{"compound": "h-BN", "system": "Si dopant on a B site, at the measured lattice, charge 0, spin 1/2, about C3v symmetry, nucleus: B with 3 N at 1.43 to 1.46 Å, 2.63 Å from the atom with the most spin, mean of 6 alike", "method": "hybrid DFT (HSE06)", "remark": "in a test radical the isotropic part was over 25% off the all-electron value", "isotropic hyperfine parameter a for ¹¹B [MHz]": -1.58, "¹¹B anisotropic hyperfine constant b (A∥ = a + 2b) [MHz]": -0.71}